{"formula": "zinc-blende GaAs", "sg": "F-43m", "case": "O on As's site next to Sn on Ga's site, charge +1, spin 1/2, about C3v symmetry, nucleus: As with 3 Ga at 2.46 to 2.47 Å and 1 Sn at 2.61 Å, 2.61 Å from the atom with the most spin, mean of 3 alike", "xc": "PBEsol on HSE06 geometries", "remark": "this charge is never the stable one; the isotropic part lacks core polarization; in a test radical the isotropic part was over 25% off the all-electron value", "⁷⁵As isotropic hfcc [MHz]": 11.5, "⁷⁵As anisotropic HFCC (A∥ − A_iso)/2 [MHz]": 27.1}